Simulation summary

crystal; system; theory; remark; result
surface reaction CHCHC_ads → CHC_ads + CH_ads over Rh(111); -; rev-vdW-DF2; this method missed its lab check; activation energy from the adsorbed reactant 1.14 eV
reaction Al(Me-amd)(CH3)* → Al(Me-amd)* + CH3* on Ru(10-15); Me-amd: N,N'-dimethylacetamidinate; rev-vdW-DF2; this method missed its lab check; activation energy from the adsorbed reactant 0.00 eV
the reaction CH* → C* + H* on Mo(321); -; rev-vdW-DF2; this method missed its lab check; activation energy from the adsorbed reactant 0.76 eV
SiBr2I2* → SiBrI2* + Br* on the Si-terminated (10-11) surface of hexagonal MoSi2; -; optB88-vdW//rev-vdW-DF2; "the same calculation in rev-vdW-DF2 missed its lab check; the surface itself rearranges"; "activation energy from the adsorbed reactant 0.45 eV; apparent activation energy relative to the gas-phase reactant -0.36 eV"
the reaction CH2N* → CH2* + N* on N/Ti-terminated TiN(100); -; optB88-vdW//rev-vdW-DF2; "the same calculation in rev-vdW-DF2 missed its lab check; a much lower path may exist"; activation energy from the adsorbed reactant 2.75 eV
CHCN* → CH* + CN* on Si-terminated NiSi2(111); -; optB88-vdW//rev-vdW-DF2; the same calculation in rev-vdW-DF2 missed its lab check; activation energy from the adsorbed reactant 1.76 eV
the reaction CH2CCHCCH* → CH2CCHC* + CH* on Ni/Si-terminated NiSi(111); -; rev-vdW-DF2; "this method missed its lab check; the saddle has no imaginary mode on a rigid slab; a much lower path may exist"; "activation energy from the adsorbed reactant 2.04 eV; apparent activation energy relative to the gas-phase reactant -2.34 eV"
bond scission in adsorbed H2O yielding OH* + H* on the Si/Ti-terminated (131) plane of the C54 polymorph of TiSi2 (Miller indices for a < b < c); -; r2SCAN+rVV10//rev-vdW-DF2; the same calculation in rev-vdW-DF2 missed its lab check; "activation energy from the adsorbed reactant 0.55 eV; apparent activation energy relative to the gas-phase reactant -0.70 eV"
reaction Mo((CH3)3CN)* → MoN* + CH3C(CH3)CH3* on Mo/N-terminated β-Mo2N(001); -; r2SCAN+rVV10//rev-vdW-DF2; "the same calculation in rev-vdW-DF2 missed its lab check; the program warned about an electronic state; the barrier may be too low, as DFT didn't follow the whole path"; activation energy from the adsorbed reactant 1.66 eV
the reaction CH3I* → CH3* + I* on Ir(111); -; RPBE//rev-vdW-DF2; -; "activation energy from the adsorbed reactant 0.73 eV; apparent activation energy relative to the gas-phase reactant 0.46 eV"
the reaction CHNH* → CH* + NH* on Al/Ir-terminated IrAl(110); -; RPBE//rev-vdW-DF2; -; activation energy from the adsorbed reactant 1.34 eV